Simulation summary

amorphous Ga2O3, Ga atom (bonded to 4 O; to 5 O without the defect; 3.76 Å from the defect) at an O vacancy (charge +2; the missing O was bonded to 3 Ga; nearest metals Ga at 1.9 Å, Ga at 1.9 Å, Ga at 2.0 Å, Ga at 3.1 Å and Ga at 3.2 Å)
functional: DFT-r2SCAN
remark: such values missed their lab check; a learned potential made the glass
⁷¹Ga QCC (C_Q): -18.5 MHz
ηQ: 0.40

Nb (#229), Mn diffusing interstitially
functional: DFT-r2SCAN
remark: this method missed its lab check; a lower path may be missing
highest saddle-point energy relative to the substitutional solute: 2.72 eV

the aqueous conversion of [Mn(SO4)(OH)(H2O)4]⁻ (distorted octahedral, sextet, ligand bound by 1 sulfuryl O) to [Mn(SO4)(OH)(H2O)2]⁻ (tetrahedral, sextet, ligand bound by 1 sulfuryl O), balanced by liquid water; ligand, in any protonation state: sulfate
functional: PBE0-D3(BJ)/SMD//B3LYP-D4 with no outer waters
remark: not checked against measurements
change in standard Gibbs free energy at 25 °C: -5.8 kJ/mol

near-interface Si dangling bond with three C back-bonds at Al2O3/4H-SiC(0001), 0.8 Å into the 4H-SiC from interface 1, the Si face, (0001), of 4H-SiC against Al2O3, total charge 0, reaction: Si• + HCl → Si-Cl + H
functional: HISS
remark: one path at one site in one model; a doubtful saddle; no saddle lies above both ends; the path dips below its end; not checked against measurements
barrier height for the reverse reaction: 0.78 eV

pristine TiN(100), intact adsorbed HI, areal coverage of 0.86 per square nanometer
functional: r2SCAN on r2SCAN+rVV10 geometries
remark: at best metastable, as a reacted form is lower
work function of the adsorbate-covered surface: 2.62 eV

2×1 reconstruction of clean Si0.5Ge0.5(001), band of the umbrella of SiH3 bonded to Si (one mode per cell) at the reacting site after the step Si2H6(g) → Si2H5* + H* (at the two atoms of one dimer (bare Si and bare Si)), 2.5 nm² supercell
functional: rev-vdW-DF2
remark: the product may have lower forms
harmonic vibrational frequency: 827 cm⁻¹

SnO2 (#136), cleavage along the (100) plane, structure type: rutile, bulk interlayer distance at the cut: 0.53 Å, termination: O on each side
functional: PBEsol on rescaled r2SCAN geometries
remark: not checked against measurements
relaxed W_sep (1×1 cell, total for the two surfaces): 2.54 J/m²
unrelaxed cleavage energy (total for both faces): 3.13 J/m²
critical stress σc for rigid cleavage, estimated at the r²SCAN peak-stress opening: 24.8 GPa

H-decorated V_O near the interface between the (001) face of monoclinic HfO2 and amorphous SiO2, 0.6 Å from interface 1 on the amorphous SiO2 side
functional: DFT-r2SCAN
remark: one site in one model; not checked against measurements
detachment energy of hydrogen as a free atom, with the charge state staying at +1: 3.72 eV
detachment energy of hydrogen as a free atom, with the charge state staying at 0: 2.05 eV
binding energy (positive if bound) relative to a free H atom (Fermi level at mid-gap of monoclinic HfO2): 1.95 eV

α-Al2O3 (R-3c), Ga on Al's site next to Zn on Al's site, charge 0, spin 1/2, about C1 symmetry, nucleus: Al with 6 O at 1.85 to 1.96 Å, 1.92 Å from the atom with the most spin
functional: PBEsol on HSE06 geometries
remark: HSE06, which gave the structure, may spread the hole too far; the isotropic part lacks core polarization
a_iso(²⁷Al): -9.73 MHz
²⁷Al anisotropic hyperfine constant b (A∥ = a + 2b): 0.48 MHz

atomic P adsorbed on Mo/Si-terminated tetragonal MoSi2(110)
functional: rev-vdW-DF2
closest P(ads)–Si(surf) contact: 2.24 Å
closest P(ads)–Mo(surf) contact: 2.85 Å

CH3CH2CH(ads) → CH3CH2C(ads) + H(ads) on Ti5Si3(0001) with mixed Si/Ti termination
functional: r2SCAN+rVV10//rev-vdW-DF2
remark: the same calculation in rev-vdW-DF2 missed its lab check; run without spin, with rev-vdW-DF2's change with spin added; the program warned about an electronic state
forward barrier Ea,fwd, referenced to the adsorbed reactant: 0.49 eV

gaseous Ni(NH2)2, name: diamidonickel
functional: binary-encounter-Bethe (BEB) theory on G0W0 levels//ωB97X-D3(BJ)
remark: not checked against measurements
maximum total electron-impact ionization cross section: 9.78 Å²
electron kinetic energy at the ionisation cross-section peak (E_peak): 88 eV

4H-SiC (P63mc), Al on Si's site next to C on Si's site, 4H polytype, charge 0, spin 1/2, on the quasi-cubic site of Si and the quasi-cubic site of Si, about C1 symmetry, nucleus: Al with 4 C at 1.95 to 2.16 Å, part of the defect, 2.16 Å from the atom with the most spin
functional: PBEsol on HSE06 geometries
quadrupole coupling constant CQ(²⁷Al): 10.6 MHz
net spin within the atom's Voronoi cell: 0.032 electrons

Nb2N (#162), Cl diffusing interstitially, in its stable configuration Cl displaces N and occupies its site, at the highest-energy transition state for 3D diffusion, Cl coordinated by 5 Nb and 3 N
functional: DFT-r2SCAN
remark: rough, from a coarse k-mesh
V_rel: 21.7 Å^3

wurtzite ZnO (P63mc), Ag on Zn's site next to F on O's site, charge +1, spin 1/2, about Cs symmetry, nucleus: Ag with 3 O at 2.05 to 2.14 Å, part of the defect and with the most spin
functional: DFT-HSE06
remark: transition-metal guests' couplings missed their lab check; the orbital term is left out, and may be large
Fermi contact term a for ¹⁰⁷Ag: 80.3 MHz
(A∥ − A_iso)/2 for ¹⁰⁷Ag: 28.0 MHz

AlH3_ads + CuCl_ads → AlH3Cl_ads + Cu_ads on mixed Al/Cu-terminated θ-CuAl2(101)
functional: RPBE//rev-vdW-DF2
reaction barrier referenced to the separately adsorbed reactants: 0.26 eV

Ge, Bi_Ge-P_Ge pair, M_tot = 0 μ_B at q = +2, M_tot = 1 μ_B at q = +1
functional: HISS
remark: one charge is never the lowest (negative U); the pair isn't bound at some charges; such values missed their lab check
relaxation energy in charge state +2, from the equilibrium geometry of charge state +1: 0.27 eV
Huang–Rhys factor on the q = +2 potential energy surface, starting from the q = +1 structure: 15
effective harmonic phonon energy of the q = +2 potential energy curve in the +2/+1 configuration coordinate diagram: 17 meV
effective harmonic phonon energy of the q = +1 potential energy curve in the +2/+1 configuration coordinate diagram: 13 meV
emission linewidth at 0 K for hole capture by the +1 charge state: 0.17 eV

CdF2 surface with (111) orientation, reaction Cd* + 2 F* + 2 SiCl4(g) → Cd vacancy + CdCl2(g) + 2 SiFCl3(g) at a top Cd atom (originally bonded to 7 F), surface unit cell of 1.50 nm²
functional: ωB97M-V//r2SCAN+rVV10
remark: r2SCAN+rVV10 missed its lab check on which materials etch
overall reaction energy, normalised to the number of atoms removed: 1.94 eV

(0001) face of ruthenium with 25% of its hcp hollows filled by oxygen in a 2×2 superstructure, C atom (bonded to H and 2 C; one of 4 alike) of intact adsorbed NiCp2, areal coverage of 0.99 per square nanometer
functional: r2SCAN on r2SCAN+rVV10 geometries
remark: partly dissociated, with a bond stretched by over 18%
Bader atomic charge q(C) in the electronic ground state: 0.02 e
q_Bader(C) with the core hole (hole charge included): -1.23 e
screening electrons gained by the adsorbate with the core hole (Bader count, which overstates charge transfer): 0.75
highest minus lowest initial-state C 1s core-level shift (CLS) among like atoms: 0.35 eV

the reaction RuO* → Ru* + O* on Al/Ru-terminated RuAl(110)
functional: optB88-vdW//rev-vdW-DF2
remark: this method puts whole depositions too far uphill
reaction energy E_rxn, non-interacting separate adsorbates: -0.59 eV

monoclinic HfO2 (#14), Nb_Hf-H_i pair, M_tot = 0 μ_B at q = 0, M_tot = 1 μ_B at q = -1
functional: HISS
remark: such values missed their lab check
relaxation energy in charge state 0, from the equilibrium geometry of charge state -1: 0.99 eV
Huang–Rhys factor on the q = 0 potential energy surface, starting from the q = -1 structure: 18
effective harmonic phonon energy of the q = 0 potential energy curve in the 0/-1 configuration coordinate diagram: 47 meV
relaxation energy in charge state -1, from the equilibrium geometry of charge state 0: 0.99 eV
Huang–Rhys factor on the q = -1 potential energy surface, starting from the q = 0 structure: 19
effective harmonic phonon energy of the q = -1 potential energy curve in the 0/-1 configuration coordinate diagram: 46 meV

amorphous In-Zn oxide (In:Zn = 2:1), O atom (bonded to 3 In and 1 Zn at 1.94 to 2.50 Å), defect-free, quenched sample 7
functional: HSE06 on r2SCAN geometries
remark: such values missed their lab check; a learned potential made the glass
C_Q(¹⁷O): -2.55 MHz

aqueous conversion of [Ge(C7H5O3)(OH)3(H2O)] (trigonal bipyramidal, singlet, ligand bound by 1 carboxyl O, protonated at phenolic O) to [Ge(C7H5O3)(OH)3] (tetrahedral, singlet, ligand bound by 1 carboxyl O, protonated at phenolic O), balanced by liquid water; ligand, in any protonation state: salicylate
functional: r2SCAN-D4/SMD//B3LYP-D4 with no outer waters
remark: not checked against measurements
change in standard Gibbs free energy at 25 °C: -13.1 kJ/mol

amorphous In-Ga oxide (In:Ga = 1:1), In atom (bonded to 5 O; 3.84 Å from the defect) at interstitial H (charge -1; as a hydroxyl; nearest metals Ga at 2.4 Å, Ga at 2.6 Å, Ga at 2.6 Å, In at 2.7 Å and In at 3.4 Å)
functional: HSE06 on r2SCAN geometries
remark: such values missed their lab check, which had only other elements; a learned potential made the glass; metals trap two of the electrons, and in HSE06 such forms are almost never as stable as charge +1; the sign means little, as η is near 1
indium-115 quadrupolar coupling C_Q: -303 MHz

antipolar orthorhombic (Pbca) HfO2 with Sr on 6.25% of the cation sites and W on 6.25% of the cation sites, stress-free, one quasi-random Hf28Sr2W2O64 cell
functional: r2SCAN+rVV10
effective coordination number of Sr: 6.9
d_mean(Sr), bond length: 2.386 Å
effective coordination number of Hf: 6.7
d_mean(Hf), bond length: 2.132 Å
effective coordination number of W: 6.6
d_mean(W), bond length: 1.983 Å

H3PO4-mediated water attack that cleaves the Si–O bond of Si(CH3)2F-OSiH3 (a molecular model of a low-κ organosilicate) in aqueous solution, 3 additional explicit water molecules, 1 M etchant, associative mechanism
functional: ωB97M-V/SMD//B3LYP-D4
remark: this method missed its lab check
gas-phase electronic contribution to the activation free energy at 25 °C: -19.6 kJ/mol
solvation part of ΔG_act (continuum model, T = 25 °C): 52.7 kJ/mol
ΔZPE term of the free-energy barrier ΔG‡ at 25 °C: -0.7 kJ/mol
thermal contribution to the activation enthalpy (excluding zero-point energy) at 25 °C: -2.8 kJ/mol
activation entropy term −TΔS‡ at 25 °C: 61.2 kJ/mol

shorted PbTiO3-based FeCAP (P4mm phase, (001) orientation) with Au(001) electrodes, N = 17 cation planes, TiO2-ended film, epitaxially strained fcc Au electrodes, abrupt interfaces, one polar domain
functional: TASK on r2SCAN+rVV10 geometries
remark: the same calculation in HSE06 missed its lab check; the electrode is strained by up to 5.7%; sensitive to the k-mesh; a band edge is near the Fermi level in r2SCAN+rVV10, so carriers may spill into the film
electron barrier height for polarization directed away from the interface: 1.43 eV
electron injection barrier at the electrode to which the polarization points: 0.37 eV
hole barrier height for polarization directed away from the interface: 1.08 eV
hole barrier height for polarization directed toward the interface: 2.14 eV

hydrolysis of the In–N bond in the InN cluster model In(NH2)2(NH3)-NHIn(NH2)2(NH3) by H2O in aqueous solution, +3 explicit H2O, pure H2O, hydrolysis
functional: r2SCAN-D4/SMD//B3LYP-D4
remark: this method missed its lab check; the metal has fewer neighbors than in many solids, so may react far more easily than its film; the metal may hold too few waters; ωB97M-V's barriers on metals are below measured ones; forms with a further bridge, which can be much lower, were left out
Δ‡G at 25 °C (greatest increase from the reactants or any preceding local minimum): 42.2 kJ/mol
log10 of the per-bond transition state theory rate in s⁻¹ at 25 °C in pure H2O: 5.4

gaseous MgCl(OMe), name: chloro(methoxo)magnesium
functional: binary-encounter-Bethe (BEB) theory on G0W0 levels//ωB97X-D3(BJ)
remark: not checked against measurements
total electron ionization cross section at 12 eV: 0.407 Å²
total electron ionization cross section at 15 eV: 1.84 Å²
total electron ionization cross section at 20 eV: 4.50 Å²
total electron ionization cross section at 30 eV: 7.96 Å²
total electron ionization cross section at 50 eV: 10.6 Å²
total electron ionization cross section at 70 eV: 11.1 Å²

an O vacancy near the interface of amorphous SiO2 on monolayer MoS2, 3.5 Å into the amorphous SiO2 from interface 2, at a site bonded to 2 Si, Fermi level at the VBM of monolayer MoS2, against O2 molecules
functional: HSE06+D3(BJ)
remark: one site in one model; not checked against measurements
E_form(q = 0): 5.95 eV

WO2(C2H5)Cl* → WO2Cl* + C2H5* on W(110)
functional: rev-vdW-DF2
remark: this method missed its lab check
forward barrier Ea,fwd, referenced to the adsorbed reactant: 0.61 eV

hydrolysis of the Ge-Ge bond in Ge(GeH3)(OH)2-GeH3 (a cluster model of germanium) in aqueous solution, 4 additional explicit water molecules, pure water, associative mechanism
functional: ωB97M-V/SMD//B3LYP-D4
remark: this method missed its lab check
electronic energy of the pre-reaction complex with respect to the separated reactants: -50.0 kJ/mol
ΔE_elec of TS1 (Ge–O formation, 2 H transfers) vs. separated reactants: 36.4 kJ/mol
first-intermediate (adduct) electronic energy relative to the free reactants: 31.1 kJ/mol
ΔEel(TS2, Ge–Ge cleavage) vs. separated reactants: 78.1 kJ/mol
electronic energy ΔE of intermediate 2 (after bond scission, with a new group bound to the centre) referenced to the free reactants: 68.7 kJ/mol
third-step (H transfer) transition-state electronic energy relative to the reactants at infinite separation: 76.3 kJ/mol